DFT results

| Compound | Space group | Method | Remark | Result |
|---|---|---|---|---|
| ordered LaTa0.5Nb0.5S4 | C2, #5 | MS2 | doubtful: it includes the strain energy of another functional's geometry | ΔEf -1.50 eV per atom |
| ordered YSe0.5S0.5 | R3m, #160 | MACE-MPA-0 (machine-learned potential) | - | incompressibility 82 GPa |
| chalcopyrite Ga0.5Al0.5As | - | PET-MAD-S 1.6 (machine-learned potential) | - | cell volume per atom 22.9 Å³/atom |
| PbSnSTe | P21/m, #11 | DFT (LDA) | - | cell volume per atom 27.3 Å³/atom |